First-principles data

At the OFR2 level, Cu3AsS4 (P-43m) (-1% uniaxial strain along [110]) shows a density of states within about 0.2 eV of the Fermi level of 0.309 states/eV per atom, an energy relative to the unstrained cell of 0.632 meV/atom and a uniaxial stress, positive in tension of -0.745 GPa.
According to OFR2, MoPt2Au (P4/mmm) (on the lattice of MoPt2Cu) has a density of states within about 0.2 eV of the Fermi level of 0.518 states/eV per atom and a mean Fermi velocity of 5.376 10⁵ m/s.